Computed values

- Hf$_{2}$NiP$_{2}$ [P6$_{3}$/mmc, No. 194]: r2SCAN nearest neighbours (Ni–P) 2.15 Å, nearest neighbours (Hf–P) 2.58 Å